Computed values

Calculations on orthorhombic VRb2CsTe4 in Pnma, No. 62 (element: V) with r2SCAN+U+V yield an average Hubbard interaction ⟨U⟩ by the linear-response (LR) method at the r2SCAN level of 5.15 eV and an average metal–ligand intersite Hubbard V from linear response (r2SCAN) of 0.19 eV.